Calculations on B1 Dy1 Rh3 (Pm-3m) with r2SCAN meta-GGA yield a density of 11.04 g/cm³, an energy above competing phases of -53 meV/atom and a states at Fermi level of 0.60 per eV per atom.
With r2SCAN meta-GGA, we obtain for TlAgSe (Pnma) a density of 8.74 g/cm³, an energy above competing phases of -10 meV/atom and a cohesive energy of 2.81 eV/atom. When it is measured, the density is 8.93 g/cm³ (TiNiSi type, X-ray diffraction).